First-principles data

Compound & Case & Theory & Remark & Slab energy in excess of the bulk crystal divided by the total area of both surfaces [J/m²] & Energy difference E − Em (m: bulk monoclinic P21/c phase) [meV per cation] & Absolute value of the vacuum-level discontinuity across the film [eV] \\
\hline
nonpolar o-phase (Pbcn) HfO2 (001) film with 2 layers of metal ions and vacuum on both sides & indices based on a 4.9 × 5.7 × 5.2 Å unit cell, bare surfaces & r²SCAN+rVV10 & not checked against measurements; the film left that phase as it relaxed, and what it became depends on the search & 1.699 & 1603.3 & 0.00 \\